Computed values

Calculations on Ti substituting for Al at the Σ3 (112)[1-10] symmetric tilt grain boundary in CsCl-type RuAl (solute coverage 1.15 atoms/nm²) with r2SCAN (remark: not checked against measurements) yield a segregation energy at the most favorable site relative to the corresponding bulk RuAl site, negative if segregating of -0.10 eV.